full-Heusler Co2MnAl, double counting: fixed, bands: r2scan, kelvin: 600, wavelength: 5000
functional: r2SCAN+DMFT at 600 K with a fixed double counting, paramagnetic, from the conductivity under 0.5 eV
ħω_p (DMFT, σ(ω) integrated from 0 to 0.5 eV): 3.11 eV